monoclinic Ga5InP3As3 in Cm, ε_biax = -0.75% in the (001) plane
functional: GGA-PBEsol
maximum first-shell bond length around phosphorus: 2.518 angstrom
lattice strain Δd/d0 of the (001) planes: 0.560 %

monoclinic AlB2N2P in Cm, ε_biax = +1% in the (001) plane
functional: r²SCAN+D3(BJ)
maximum first-shell bond length around phosphorus: 2.035 angstrom
lattice strain Δd/d0 of the (001) planes: -0.415 %

orthorhombic ordered In0.5Ga0.5P0.5As0.5 in Pmm2, ε_biax = +0.5% in the (100) plane
functional: GGA-PBE
maximum first-shell bond length around phosphorus: 2.581 angstrom
lattice strain Δd/d0 of the (100) planes: -0.282 %

orthorhombic In3P2As in Imm2, under uniaxial strain of +1.5% in the [100] direction
functional: GGA-PBE
maximum first-shell bond length around phosphorus: 2.605 angstrom
average transverse strain: -0.394 %

orthorhombic Al3P2As in Imm2
functional: GGA-PBEsol
maximum first-shell bond length around phosphorus: 2.379 angstrom

TaWMoP3 in Cm, -2% biaxial strain in the (100) plane
functional: GGA-PBE
maximum first-shell bond length around phosphorus: 2.514 angstrom
lattice strain Δd/d0 of the (100) planes: 1.188 %

Nb4AsP3 in Pmm2, -0.75% uniaxial strain along [010]
functional: GGA-PBEsol
maximum first-shell bond length around phosphorus: 2.534 angstrom
average transverse strain: 0.258 %

orthorhombic Co2P (dicobalt phosphide) in Pnma, under uniaxial strain of -1.5% in the [001] direction
functional: GGA-PBEsol
maximum first-shell bond length around phosphorus: 2.499 angstrom
average transverse strain: 0.605 %